First-principles data

crystal; space group; case; method; remark; result
ZnSe (F-43m) with N on 3.12% of the Se sites (6.9×10²⁰ cm⁻³); -; periodic array of neutral dopants, at the undoped r2SCAN lattice, no spin-orbit coupling; TASK on r²SCAN geometries; not checked against measurements; calculated band gap of the undoped host 2.813 eV
hydroxylated HfO2(-111) of the monoclinic phase, with 2.3 terminal and 2.3 bridging OH groups per nm²; -; reaction OH* + H2O2 → OOH* + H2O (surface group's replacement), in-plane supercell area of 1.31 nm²; rev-vdW-DF2//r²SCAN+rVV10; "not checked against measurements; the barrier may be largely the molecule's release from another site; the reference surface relaxed to a lower form; the surface rearranged as it relaxed"; "activation barrier (from the adsorbed state) 0.28 eV; transition-state energy (relative to the separated reactants) -1.15 eV; reverse barrier (from the adsorbed products) 0.06 eV; overall barrier (largest rise from any state to a later one, desorption included) 1.21 eV"
CHCHCHCHC* dissociation into CHCHCHC* + CH* on the silicon-terminated (210) surface of HfSi (b < c < a setting); -; -; r²SCAN+rVV10//rev-vdW-DF2; "the same calculation in rev-vdW-DF2 missed its lab check; the barrier may be too low, as DFT didn't follow the whole path"; activation barrier from the adsorbed reactant 1.13 eV
interstitial F diffusion along the Σ3 (111)[1-10] symmetric tilt boundary of CsCl-type RhAl; -; -; DFT-r2SCAN; not checked against measurements; "migration barrier (along [1-10]) 1.07 eV; migration barrier (along [11-2]) 1.07 eV; migration barrier in the easiest direction minus the bulk's 0.41 eV; migration barrier in the easiest direction minus the bulk's, plus the segregation energy -1.58 eV"
Ta2AlC; P63/mmc; V_C–Cl complex, Cl coordinated by 6 Ta and 6 C; DFT-r2SCAN; -; "shortest Cl-Ta distance 2.37 Å; shortest Cl-C distance 3.07 Å; distance of Cl from the nearest ideal C site (a vacated one) 0.00 Å"
F-for-S substitution in a suspended 2H Janus MoSSe monolayer; -; -; rev-vdW-DF2; such values missed their lab check; "transition level above valence band (+1/0) 0.94 eV; transition level below conduction band (+1/0) 0.67 eV; transition level relative to the vacuum level (+1/0) -4.92 eV; transition level above valence band (0/-1) 1.86 eV; transition level below conduction band (0/-1) -0.25 eV; transition level relative to the vacuum level (0/-1) -4.00 eV"
La,Sc-codoped t-ZrO2 (P42/nmc) with 3.12% La and 3.12% Sc on the cation sublattice and 1.56% of O sites vacant for charge compensation; -; stress-free, Zr30LaScO63 SQS supercell, one configuration; r²SCAN+rVV10; -; "effective coordination number of O 3.4; mean bond length of O 2.157 Å"
Zn2SiO4 with an amorphous structure; -; reaction Zn-O + HCl → Zn-Cl + H-O of one molecule with one Zn-O bond, at a single 1.92 Å bond chosen to give a low transition state and a low product, with the attacked Zn bonded to 4 O and the departing O bonded to 1 Si and 2 Zn at 94° and 153° to the bond; PBE0-D3(BJ) on r²SCAN+rVV10 geometries; "the same calculation in r2SCAN+rVV10 missed its lab check on reaction energies; a learned potential made the glass; other bonds change too; the search is unsure in glasses with a metal; the molecule splits at another bond first; the attacked bond doesn't fully break; counted from a lower form of the glass"; reaction energy (from the free gas and the empty glass, negative if favourable) -2.17 eV